Computed values

- TaS2 (tantalum disulfide), 2D sheet, double layer, 180° relative rotation, S facing a hollow of the other layer: PBE+D3(BJ) work function φ 5.9 eV